Calculated properties

tetragonal NbTi₈(110) surface in I4/mmm, 12.3-Å-thick slab by HSE06 -> WF 4.0 eV